Calculated properties

Crystal; Symmetry; Theory; Remark; Alloy formation enthalpy from the P-3m1 parent compounds Sn2Sb2STe4 and Sn2As2STe4 [meV per atom]
Sn2SbAsSTe4; C2/m; DFT-HSE06; doubtful: it includes the strain energy of another functional's geometry; 2.958